DFT results

crystal  space group  system  functional  remark  enthalpy per atom referenced to the CsCl-type polymorph [meV per atom]
FePd  R-3m, #166  at 1.5 gigapascals  LDA  doubtful: it includes the strain energy of another functional's geometry  -92.69
MgZn  R-3m  at 5 GPa  MACE-MPA-0 (machine-learned potential)  -  96.74
CoFe  R-3m, #166  at 7.5 gigapascals  PBE+D2  doubtful: it includes the strain energy of another functional's geometry  92.17